Calculated properties

DD-r²SCAN predicts that Ti on Y's site in cubic Y2O3 (Ia-3) (on the Y site with 6 O neighbours at a mean 2.28 Å, net spin 1 μB at charge 0 and 2 μB at charge -1) has a mass-weighted structural difference ΔQ = (Σ m_i ΔR_i²)^½ between charge states 0 and -1 of 1.77 amu^½ Å and a largest atomic displacement between the 0 and -1 charge states of 0.16 Å.
PBEsol ΔSCF on r²SCAN+rVV10 geometries predicts that an O atom (in C4H13N2OV; bonded to H and V; accepting 2 H bonds from O) of the adsorbed product of the step O-V(NMe2)3* + H2O → O-V(NMe2)2(OH)* + HNMe2 (earlier: V(NMe2)4 binds at O-H and loses NMe2 as HNMe2) on α-cristobalite SiO2(101) with 4.9 single silanols per nm² (coverage 0.61 per nm²) (remark: not checked against measurements; the product may have lower forms) has an O 1s BE shift from O with 2 bonded H neighbors in H2O vapor of -2.05 eV.
r²SCAN+rVV10 predicts that the etch step (*C)3Si• + Br2(g) → (*C)3SiBr + Br(g) (the dangling bond taking Br from Br2) on SiC (4H polytype, (0001) surface, each top Si singly H-terminated) (0.98 nm² slab model) (remark: on the hexagonally stacked one of this polytype's two terraces) has a computed initial thin-slab band gap including surface states of 1.74 eV and a computed electronic gap of the thin product slab (surface states included, no gas-phase products present) of 2.82 eV.
r²SCAN+rVV10 predicts that a single Re adatom on Cu(100) (remark: functionals disagree on its spin) has an energy change when the adatom swaps with a surface atom of -1.075 eV.
HSE06 gives Ta_Zr-v_O in monoclinic zirconium(IV) oxide (P21/c) (charge 0, spin 1/2, on the O site with 4 Zr at a mean 2.21 Å, about C1 symmetry, nucleus: O with 4 Zr at 2.11 to 2.34 Å, 3.89 Å from the atom with the most spin) a ¹⁷O principal hyperfine coupling constant (smallest in magnitude) of -0.47 MHz, an intermediate-magnitude principal value of the ¹⁷O hyperfine tensor of -0.81 MHz, a ¹⁷O A-tensor eigenvalue of largest magnitude of -6.38 MHz and a core contribution to the ¹⁷O Fermi contact term of 1.18 MHz.
r²SCAN predicts that an O atom (bonded to 2 In and 1 Ga; 3.29 Å from the defect) at an O vacancy (charge 0; the missing O was bonded to 3 In and 1 Ga; nearest metals Ga at 1.6 Å, In at 2.1 Å, In at 2.6 Å, In at 2.6 Å and Ga at 3.6 Å) in amorphous In-Ga-O with In:Ga = 1:1 (remark: such values missed their lab check; a learned potential made the glass) has a ¹⁷O QCC (C_Q) of 1.81 MHz and an electric field gradient asymmetry parameter of 0.46.
HSE06 gives Pd_i in CuAu-ordered Ga0.5Al0.5As (chemically ordered alloy, elemental reservoirs (Δμ_i = 0 for all species)) (remark: a lower state may be missing; a hybrid suits this metal reservoir poorly; not checked against measurements) a formation energy with the Fermi level at midgap of 0.65 eV, an equilibrium charge state for a mid-gap Fermi level of 0.00 e, a defect formation energy ΔH_D,q (q = +1, E_F = E_V) of 0.57 eV and a defect formation energy ΔH_D,q (q = 0, E_F = E_V) of 0.65 eV.
rev-vdW-DF2 predicts that Cu₁ on 1.5% biaxially strained (tensile) monolayer WSe2 (remark: the same calculation in r2SCAN+rVV10 missed its lab check on barriers) has an E_d (hopping, easiest direction) of 0.159 eV.
DD-PBE0 on HSE06 geometries predicts that Sc_Hf-Ta_Hf in monoclinic hafnium(IV) oxide (P21/c) (charge +1, spin 1/2, about C1 symmetry, nucleus: Hf with 7 O at 2.04 to 2.21 Å, 2.14 Å from the atom with the most spin) has a net unpaired spin inside the atomic Voronoi polyhedron of -0.013 electrons.
DD-RSH-CAM + a hydrogenic model with r²SCAN's band mass gives Rh on In's site in wurtzite InN (P63mc) (remark: an unsure finite-size correction; less sure for a partly filled d or f shell; this method missed its lab check) a (+/2+) CTL above the VBM of 0.66 eV, a (+/2+) CTL below the CBM of 0.02 eV, a (0/+) CTL above the VBM of 0.68 eV and a (0/+) CTL below the CBM of 0.00 eV.
r²SCAN+rVV10 gives one Ne atom in a-Al3O3N (most favorable site in one cell, center to nearest glass atom 2.18 Å before insertion, shortest contact after insertion 2.27 Å for Ne–Al, no thermal motion) (remark: a learned potential made the glass) a net Bader charge of the neon atom of -0.06 e, a maximum atomic displacement of the glass of 0.21 Å and a glass-network distortion energy ΔE_dist of 0.12 eV.
a mean-field microkinetic model on optB88-vdW//rev-vdW-DF2 (worse than guessing on published processes) gives the CoH(PF3)4/O2 thermal ALD process for Co on Co(0001) (doses: 10 Pa for 2 s then 100 Pa for 10 s, with 5 s purges) (remark: this model missed its lab check; no growth of Co, with solid Co3O4 favoured; that may be false, as this functional puts deposition too far uphill; the precursor alone deposits more if its residues can form a compound) a net number of Co atoms deposited per unit area per cycle at 300 °C of 0.00 atoms/nm² and a net number of Co atoms deposited per unit area per cycle at 400 °C of 0.00 atoms/nm².